Relaxed structures from a DFT study of dicobalt hexacarbonyl tert-butylacetylene adsorbed on bare InP(110)

They can include metastable forms and reference structures, such as a clean host or a free molecule. Learned potentials proposed many of the starting structures, and made any amorphous part.

A slab (C12Co2H10In30O6P30), relaxed in r2SCAN+rVV10 with the first 24 atoms held:
90
Lattice="12.4857 0 0 0 11.7716 0 0 0 33" pbc="T T F"
P 2.082 1.655 5
P 6.243 1.657 5.001
P 10.404 1.655 5
P 2.081 7.543 5.002
P 6.243 7.545 5.001
P 10.405 7.543 5.002
In 0 0.414 5.651
In 4.163 0.413 5.651
In 8.323 0.413 5.651
In 0 6.3 5.651
In 4.162 6.301 5.651
In 8.323 6.301 5.651
In 2.083 2.927 7.23
In 6.243 2.928 7.231
In 10.403 2.927 7.23
In 2.08 8.813 7.234
In 6.243 8.815 7.232
In 10.406 8.813 7.234
P 0 4.403 7.308
P 4.162 4.407 7.311
P 8.323 4.407 7.311
P 0 10.293 7.313
P 4.161 10.292 7.313
P 8.325 10.292 7.313
In 0.001 0.011 9.393
In 4.158 0.012 9.388
In 8.33 0.013 9.388
P 2.08 1.514 9.396
P 6.243 1.504 9.381
P 10.407 1.514 9.396
In 0.001 5.888 9.391
In 4.161 5.899 9.389
In 8.326 5.901 9.385
P 2.077 7.392 9.392
P 6.243 7.395 9.388
P 10.411 7.393 9.393
In 6.245 2.939 11.521
P 0.002 4.403 11.478
P 4.165 4.415 11.464
P 8.324 4.416 11.457
In 6.244 8.811 11.548
P 0.002 10.295 11.475
P 4.157 10.28 11.455
P 8.332 10.28 11.455
In 2.09 2.934 11.556
In 10.398 2.935 11.555
In 2.076 8.803 11.556
In 10.412 8.804 11.557
In 0.003 0.415 13.136
In 4.152 0.39 13.116
In 8.336 0.39 13.116
In 0.002 6.3 13.138
In 4.175 6.283 13.159
In 8.315 6.281 13.154
P 6.244 1.631 13.721
P 2.09 1.652 13.791
P 10.4 1.65 13.789
P 2.086 7.535 13.787
P 10.403 7.534 13.787
P 6.246 7.562 13.773
O 8.108 4.487 15.117
O 4.448 4.56 15.214
C 7.881 3.825 16.028
C 4.742 3.894 16.102
O 7.948 0.072 16.642
O 4.63 0.141 16.678
H 5.875 6.275 16.947
C 4.832 1.216 17.006
C 7.793 1.154 16.971
H 7.618 6.257 17.249
Co 5.123 2.905 17.519
Co 7.573 2.856 17.474
C 6.642 6.419 17.709
H 6.597 7.461 18.031
C 9.096 3.049 18.32
C 3.659 3.117 18.459
C 6.393 4.047 18.497
O 10.093 3.15 18.868
C 6.432 5.491 18.904
H 4.273 5.781 18.883
C 6.374 2.803 19.001
O 2.705 3.231 19.078
H 8.545 5.466 19.441
C 5.101 5.835 19.591
H 6.38 2.263 19.934
C 7.581 5.675 19.907
H 5.148 6.854 19.981
H 7.595 6.708 20.26
H 4.896 5.157 20.421
H 7.461 5.016 20.769

A slab (C12Co2H10In30O6P30), relaxed in r2SCAN+rVV10 with the first 24 atoms held:
90
Lattice="12.4857 0 0 0 11.7716 0 0 0 33" pbc="T T F"
P 2.082 1.655 5
P 6.243 1.657 5.001
P 10.404 1.655 5
P 2.081 7.543 5.002
P 6.243 7.545 5.001
P 10.405 7.543 5.002
In 0 0.414 5.651
In 4.163 0.413 5.651
In 8.323 0.413 5.651
In 0 6.3 5.651
In 4.162 6.301 5.651
In 8.323 6.301 5.651
In 2.083 2.927 7.23
In 6.243 2.928 7.231
In 10.403 2.927 7.23
In 2.08 8.813 7.234
In 6.243 8.815 7.232
In 10.406 8.813 7.234
P 0 4.403 7.308
P 4.162 4.407 7.311
P 8.323 4.407 7.311
P 0 10.293 7.313
P 4.161 10.292 7.313
P 8.325 10.292 7.313
In 0 0.007 9.394
In 4.16 0.014 9.388
In 8.326 0.015 9.387
P 2.077 1.509 9.391
P 6.243 1.51 9.388
P 10.409 1.51 9.392
In -0.001 5.893 9.39
In 4.157 5.898 9.387
In 8.328 5.897 9.387
P 2.078 7.397 9.397
P 6.243 7.389 9.38
P 10.407 7.397 9.397
In 6.242 2.924 11.549
P -0.001 4.408 11.474
P 4.155 4.394 11.455
P 8.329 4.394 11.456
In 6.243 8.825 11.52
P 0 10.29 11.479
P 4.163 10.301 11.461
P 8.322 10.302 11.46
In 2.074 2.919 11.556
In 10.409 2.918 11.557
In 2.087 8.82 11.556
In 10.397 8.82 11.556
In -0.001 0.414 13.139
In 0 6.3 13.136
In 4.151 6.276 13.115
In 8.334 6.277 13.116
In 4.171 0.396 13.156
In 8.312 0.394 13.158
P 6.242 7.518 13.72
P 10.4 1.648 13.787
P 2.083 1.65 13.786
P 6.242 1.675 13.775
P 2.087 7.536 13.791
P 10.398 7.537 13.791
O 4.401 10.42 15.183
O 8.066 10.391 15.158
C 4.673 9.747 16.073
C 7.815 9.729 16.062
O 4.599 5.985 16.634
O 7.918 5.979 16.66
H 5.664 0.38 16.977
C 4.777 7.062 16.968
C 7.739 7.057 16.991
H 7.411 0.383 17.257
Co 5.029 8.753 17.492
Co 7.48 8.752 17.499
C 6.439 0.527 17.731
H 6.382 1.565 18.064
C 3.538 8.937 18.395
C 8.976 8.964 18.387
C 6.255 9.914 18.502
C 6.255 11.355 18.919
H 4.089 11.587 18.902
C 6.25 8.668 19
O 2.566 9.031 18.988
O 9.955 9.077 18.965
H 8.369 11.393 19.451
C 4.916 11.658 19.609
H 6.246 8.122 19.93
C 7.4 11.564 19.922
H 4.934 0.903 20.007
H 7.381 0.82 20.288
H 4.73 10.968 20.434
H 7.304 10.89 20.776

A slab (C12Co2H10In30O6P30), relaxed in r2SCAN+rVV10 with the first 24 atoms held:
90
Lattice="12.4857 0 0 0 11.7716 0 0 0 33" pbc="T T F"
P 2.082 1.655 5
P 6.243 1.657 5.001
P 10.404 1.655 5
P 2.081 7.543 5.002
P 6.243 7.545 5.001
P 10.405 7.543 5.002
In 0 0.414 5.651
In 4.163 0.413 5.651
In 8.323 0.413 5.651
In 0 6.3 5.651
In 4.162 6.301 5.651
In 8.323 6.301 5.651
In 2.083 2.927 7.23
In 6.243 2.928 7.231
In 10.403 2.927 7.23
In 2.08 8.813 7.234
In 6.243 8.815 7.232
In 10.406 8.813 7.234
P 0 4.403 7.308
P 4.162 4.407 7.311
P 8.323 4.407 7.311
P 0 10.293 7.313
P 4.161 10.292 7.313
P 8.325 10.292 7.313
In 0.003 0.016 9.387
In 4.163 0.006 9.394
In 8.322 0.014 9.389
P 2.087 1.509 9.391
P 6.239 1.509 9.391
P 10.405 1.51 9.389
In 0.005 5.894 9.385
In 4.162 5.896 9.393
In 8.319 5.897 9.387
P 2.082 7.396 9.397
P 6.241 7.398 9.396
P 10.406 7.387 9.381
P 0.007 4.392 11.455
P 4.163 4.408 11.475
P 8.318 4.394 11.455
In 10.406 8.824 11.519
P 0 10.302 11.458
P 4.163 10.288 11.479
P 8.326 10.301 11.462
In 2.088 2.917 11.557
In 6.238 2.917 11.556
In 10.405 2.924 11.55
In 2.074 8.819 11.555
In 6.251 8.819 11.556
In 4.163 0.413 13.138
In 0.012 6.275 13.114
In 4.164 6.3 13.136
In 8.314 6.276 13.116
In 8.336 0.394 13.159
In 12.476 0.394 13.156
P 10.406 7.517 13.718
P 2.079 1.648 13.787
P 6.247 1.649 13.787
P 10.406 1.674 13.777
P 2.075 7.536 13.79
P 6.251 7.536 13.791
O 12.247 10.387 15.147
O 8.58 10.413 15.192
C 12.002 9.72 16.049
C 8.859 9.741 16.081
O 8.768 5.981 16.635
O 12.09 5.963 16.631
H 9.802 0.368 17.015
C 11.92 7.042 16.965
C 8.957 7.056 16.971
H 11.558 0.373 17.223
Co 9.223 8.744 17.497
Co 11.675 8.736 17.482
C 10.606 0.514 17.737
H 10.563 1.55 18.077
C 0.694 8.935 18.36
C 7.74 8.935 18.412
C 10.462 9.897 18.501
O 1.677 9.039 18.932
C 10.47 11.335 18.925
C 10.459 8.648 18.993
O 6.773 9.032 19.011
H 8.303 11.55 18.988
H 0.116 11.385 19.38
C 9.156 11.624 19.665
H 10.463 8.098 19.92
C 11.65 11.544 19.888
H 9.179 0.866 20.069
H 11.637 0.798 20.262
H 9.005 10.926 20.491
H 11.591 10.864 20.739

A slab (C12Co2H10In30O6P30), relaxed in r2SCAN+rVV10 with the first 24 atoms held:
90
Lattice="12.4857 0 0 0 11.7716 0 0 0 33" pbc="T T F"
P 2.082 1.655 5
P 6.243 1.657 5.001
P 10.404 1.655 5
P 2.081 7.543 5.002
P 6.243 7.545 5.001
P 10.405 7.543 5.002
In 0 0.414 5.651
In 4.163 0.413 5.651
In 8.323 0.413 5.651
In 0 6.3 5.651
In 4.162 6.301 5.651
In 8.323 6.301 5.651
In 2.083 2.927 7.23
In 6.243 2.928 7.231
In 10.403 2.927 7.23
In 2.08 8.813 7.234
In 6.243 8.815 7.232
In 10.406 8.813 7.234
P 0 4.403 7.308
P 4.162 4.407 7.311
P 8.323 4.407 7.311
P 0 10.293 7.313
P 4.161 10.292 7.313
P 8.325 10.292 7.313
In 4.169 0.012 9.389
In 8.32 0.011 9.391
In 12.483 0.019 9.384
P 2.084 1.508 9.383
P 6.244 1.517 9.396
P 10.401 1.512 9.387
In 0.002 5.888 9.395
In 4.167 5.888 9.399
In 8.322 5.891 9.394
P 2.084 7.385 9.383
P 6.244 7.39 9.39
P 10.406 7.385 9.385
P 12.483 10.283 11.443
In 2.089 2.926 11.535
In 10.406 2.935 11.539
P 0.007 4.41 11.489
P 4.163 4.412 11.487
P 8.324 4.41 11.481
In 2.083 8.816 11.525
In 10.404 8.807 11.536
P 4.173 10.282 11.457
P 8.32 10.281 11.462
In 6.243 2.932 11.56
In 6.244 8.792 11.557
In 0.004 0.379 13.119
In 4.188 0.397 13.12
In 8.318 0.401 13.119
In 0.008 6.313 13.15
In 8.325 6.301 13.149
In 4.152 6.278 13.19
P 2.094 1.622 13.74
P 10.408 1.635 13.749
P 6.252 1.652 13.792
P 6.242 7.538 13.798
P 2.081 7.583 13.756
P 10.405 7.559 13.773
H 0.094 3.4 14.97
O 3.581 4.893 15.543
H 9.818 4.387 15.559
C 0.165 3.586 16.032
C 2.628 4.887 16.188
H 10.29 5.875 16.404
O 12.268 11.76 16.399
C 9.808 4.904 16.523
H 9.85 2.157 16.726
C 0.167 0.971 16.845
H 8.769 5.077 16.817
O 0.02 7.51 16.84
C 0.45 6.453 16.911
O 3.651 1.847 17.081
C 11.923 3.809 17.13
Co 1.132 4.852 17.146
C 2.541 2.077 17.216
Co 0.82 2.459 17.484
C 10.513 4.046 17.585
C 9.8 2.688 17.679
H 8.749 2.848 17.928
H 10.246 2.063 18.455
C 10.473 4.745 18.943
C 1.555 5.068 18.853
H 10.928 5.735 18.888
C 0.551 2.26 19.242
H 9.438 4.863 19.271
H 11.004 4.165 19.7
O 1.829 5.193 19.955
O 0.341 2.097 20.352

A slab (C12Co2H10In30O6P30), relaxed in r2SCAN+rVV10 with the first 24 atoms held:
90
Lattice="12.4857 0 0 0 11.7716 0 0 0 33" pbc="T T F"
P 2.082 1.655 5
P 6.243 1.657 5.001
P 10.404 1.655 5
P 2.081 7.543 5.002
P 6.243 7.545 5.001
P 10.405 7.543 5.002
In 0 0.414 5.651
In 4.163 0.413 5.651
In 8.323 0.413 5.651
In 0 6.3 5.651
In 4.162 6.301 5.651
In 8.323 6.301 5.651
In 2.083 2.927 7.23
In 6.243 2.928 7.231
In 10.403 2.927 7.23
In 2.08 8.813 7.234
In 6.243 8.815 7.232
In 10.406 8.813 7.234
P 0 4.403 7.308
P 4.162 4.407 7.311
P 8.323 4.407 7.311
P 0 10.293 7.313
P 4.161 10.292 7.313
P 8.325 10.292 7.313
In 0.002 0.015 9.388
In 4.162 0.006 9.394
In 8.321 0.014 9.388
P 2.086 1.51 9.392
P 6.238 1.509 9.392
P 10.404 1.51 9.388
In 0.005 5.894 9.384
In 4.161 5.896 9.393
In 8.318 5.897 9.387
P 2.082 7.397 9.397
P 6.24 7.398 9.396
P 10.405 7.387 9.381
P 0.006 4.393 11.454
P 4.161 4.409 11.475
P 8.317 4.394 11.455
In 10.404 8.825 11.518
P 4.161 10.288 11.479
P 8.324 10.301 11.46
P 12.483 10.302 11.46
In 2.086 2.918 11.557
In 6.236 2.918 11.557
In 10.404 2.924 11.55
In 2.072 8.819 11.556
In 6.249 8.82 11.555
In 4.161 0.413 13.139
In 0.01 6.275 13.114
In 4.161 6.301 13.136
In 8.312 6.276 13.115
In 8.334 0.394 13.158
In 12.473 0.394 13.158
P 10.404 7.518 13.717
P 2.077 1.648 13.787
P 6.245 1.649 13.787
P 10.404 1.674 13.775
P 2.072 7.536 13.791
P 6.249 7.536 13.79
O 8.573 10.411 15.171
O 12.239 10.402 15.168
C 8.834 9.741 16.067
C 11.976 9.732 16.063
O 8.735 5.983 16.636
O 12.054 5.974 16.633
C 8.918 7.06 16.971
C 11.879 7.052 16.966
H 9.563 0.392 17.101
H 11.331 0.391 17.135
Co 11.629 8.743 17.488
Co 9.178 8.75 17.491
C 10.435 0.529 17.741
H 10.429 1.562 18.093
C 0.64 8.93 18.382
C 7.686 8.947 18.389
C 10.409 9.904 18.502
C 10.413 11.341 18.93
C 10.405 8.654 18.993
O 1.617 9.023 18.965
O 6.711 9.049 18.976
H 0.083 11.462 19.217
H 8.251 11.498 19.159
C 9.15 11.596 19.769
C 11.656 11.578 19.802
H 10.404 8.104 19.921
H 9.177 0.841 20.167
H 11.636 0.824 20.195
H 9.083 10.898 20.605
H 11.689 10.883 20.642

A slab (C12Co2H10In30O6P30), relaxed in r2SCAN+rVV10 with the first 24 atoms held:
90
Lattice="12.4857 0 0 0 11.7716 0 0 0 33" pbc="T T F"
P 2.082 1.655 5
P 6.243 1.657 5.001
P 10.404 1.655 5
P 2.081 7.543 5.002
P 6.243 7.545 5.001
P 10.405 7.543 5.002
In 0 0.414 5.651
In 4.163 0.413 5.651
In 8.323 0.413 5.651
In 0 6.3 5.651
In 4.162 6.301 5.651
In 8.323 6.301 5.651
In 2.083 2.927 7.23
In 6.243 2.928 7.231
In 10.403 2.927 7.23
In 2.08 8.813 7.234
In 6.243 8.815 7.232
In 10.406 8.813 7.234
P 0 4.403 7.308
P 4.162 4.407 7.311
P 8.323 4.407 7.311
P 0 10.293 7.313
P 4.161 10.292 7.313
P 8.325 10.292 7.313
In 4.155 0.013 9.388
In 8.327 0.012 9.388
In 12.483 0.011 9.393
P 2.077 1.513 9.396
P 6.241 1.503 9.381
P 10.404 1.513 9.396
In 4.158 5.901 9.385
In 8.324 5.899 9.389
In 12.484 5.888 9.391
P 2.074 7.394 9.392
P 6.242 7.396 9.388
P 10.408 7.392 9.392
In 6.239 2.938 11.521
P 4.16 4.416 11.455
P 8.319 4.415 11.464
P 12.482 4.403 11.477
In 6.239 8.811 11.549
P 4.152 10.28 11.455
P 8.326 10.28 11.456
P 12.481 10.294 11.475
In 2.086 2.935 11.555
In 10.394 2.934 11.556
In 2.071 8.805 11.556
In 10.406 8.803 11.556
In 4.148 0.39 13.117
In 8.331 0.391 13.116
In 12.48 0.414 13.137
In 12.481 6.3 13.137
In 4.167 6.281 13.151
In 8.306 6.282 13.16
P 6.239 1.631 13.722
P 2.083 1.65 13.789
P 10.394 1.652 13.792
P 2.08 7.535 13.785
P 10.397 7.534 13.787
P 6.236 7.562 13.774
O 4.342 4.493 15.112
O 8.009 4.548 15.217
C 4.566 3.827 16.02
C 7.709 3.894 16.112
O 4.522 0.071 16.615
O 7.836 0.151 16.71
C 4.667 1.153 16.95
C 7.626 1.226 17.032
H 6.764 6.303 17.047
H 4.997 6.278 17.136
Co 4.87 2.853 17.463
Co 7.32 2.915 17.535
C 5.91 6.436 17.712
H 5.912 7.474 18.051
C 3.341 3.025 18.302
C 8.774 3.142 18.487
C 6.034 4.051 18.498
O 2.342 3.111 18.85
C 5.982 5.492 18.911
C 6.052 2.807 19.003
O 9.722 3.264 19.113
H 8.138 5.733 19.112
H 3.825 5.53 19.224
C 7.243 5.803 19.732
C 4.74 5.692 19.794
H 6.038 2.267 19.936
H 7.182 6.821 20.122
H 4.723 6.716 20.173
H 4.746 5.008 20.646
H 7.347 5.116 20.574
